Computed values

rev-vdW-DF2 gives the band of the antisymmetric deformation of CH3 bonded to Si (6 modes per cell) at the reacting site before the step O-SiMe3* + Sn(NMe2)4 → O-Sn(NMe2)3* + SiMe3(NMe2) (earlier: SiMe3(NMe2) binds at O-H and loses NMe2 as HNMe2) on α-cristobalite SiO2(101) surface with 4.9 single silanol groups per nm² (cell covering 1.6 square nanometres) (remark: such values missed their lab check in r2SCAN+rVV10) a harmonic wavenumber (intensity-weighted mean) of 1414 cm-1. r2SCAN+rVV10 predicts that the band of the skeletal bend at Mo bonded to three Cl and three O (mixed with the skeletal bend at Hf bonded to Cl and six O; one mode per cell) at the reacting site after the step O-H* + MoOCl4 → O-MoOCl3* + HCl on OH-covered monoclinic HfO2(-111) (2.3 terminal OH nm⁻², 2.3 bridging OH nm⁻²) (cell covering 1.3 square nanometres) (remark: such values missed their lab check in r2SCAN+rVV10; other bonds also changed, which the equation doesn't show; the product may have lower forms) has a harmonic wavenumber of 372 cm-1 and a harmonic wavenumber with D in place of H of 371 cm-1. r2SCAN+rVV10 gives the band of the bend of NH bonded to Hf and Si (one mode per cell) at the reacting site after the step N-H* + HfCl4 → N-HfCl3* + HCl on β-Si3N4(10-10) with 4.5 NH2 and 4.5 NH per nm² (1.3 nm² cell) (remark: such values missed their lab check in r2SCAN+rVV10; the product may have lower forms) a harmonic wavenumber of 1018 cm-1. r2SCAN+rVV10 gives a gain peak (mostly the antisymmetric stretch of H bonded to two B) in the infrared difference spectrum (after less before, reacting groups only, field normal to the surface, 20 cm-1 line width) of the step Si-H* + B2H6 → Si-B2H5* + H2 on H-saturated Si(100)-2×1 (two H per dimer, one on each Si) (cell covering 1.2 square nanometres) (remark: the product may have lower forms) a harmonic wavenumber of 1626 cm-1. r2SCAN+rVV10 gives a loss peak (mostly the O-H stretch of hydrogen-bonded OH bonded to two Al) in the infrared difference spectrum (after less before, reacting groups only, field normal to the surface, 20 cm-1 line width) of the step O-H* + (O)2HfCl2* → (O)3HfCl* + HCl (earlier: HfCl4 binds at O-H and loses Cl as HCl, then the grafted group loses Cl as HCl to another O-H) on hydroxylated α-Al2O3(0001), with 15.3 bridging OH per nm² (1.4 nm² cell) (remark: such values missed their lab check in r2SCAN+rVV10; the product may have lower forms) a harmonic wavenumber of 3605 cm-1. rev-vdW-DF2 gives the band of the skeletal bend at N bonded to two C, Ru and Ta (mixed with the skeletal bend at Ta bonded to four N and three Ru; the lower in wavenumber of 2 such; 3 modes per cell) at the reacting site after the step Ta(NMe2)5 → Ta(NMe2)4* + NMe2* on bare Ru(0001) (1.0 nm² cell) (remark: such values missed their lab check in r2SCAN+rVV10; the product may have lower forms) a harmonic wavenumber (intensity-weighted mean) of 461 cm-1.